Computed values

* orthorhombic ruthenium diboride, (100) in-plane biaxial strain of +0.5%: vdW-DF-cx density of electronic states g(E) within roughly 0.2 eV on either side of the Fermi level 0.211 states/eV per atom, energy relative to the unstrained structure 0.842 meV atom⁻¹, average in-plane normal stress (+ tensile, − compressive) 3.303 GPa
* TiCuAl in P6$_3$/mmc: r²SCAN c-axis resistivity scaling figure of merit (ρ$_{0λ}$) 4.746 10⁻¹⁶ Ω m²